First-principles data

crystal & case & method & remark & average effective coordination number of In & mean distance from In to its bonded neighbours [Å] & mean net atomic charge of In from Bader analysis [e] & mean per-bond change in bond vector at large distances from the dopants [Å] \\
\hline
a free-standing (0001) film of 7 cation layers cut from α (corundum, R-3c) Al2O3 & indexed on a 4.8 × 4.8 × 13.0 Å cell, 2×2 cell, bare, doped with 1 In for Al per 78 Å² cell, dopants in the second cation layer & r2SCAN+rVV10 & not checked against measurements & 6.0 & 2.094 & 1.97 & 0.00 \\